Simulation summary

Task: estimate the r²SCAN+U result for La₁₁V₁₂O₃₆ in P1.
Answer: elastic constant (C45) -6.2 GPa, elastic constant (C46) -3.2 GPa and elastic constant (C56) -1.8 GPa

Task: estimate the DFT (r2SCAN) result for Rb₂AgBrF₈ in Immm.
Answer: hole mass (along b) 11 m_e and hole mass (along a) 16 m_e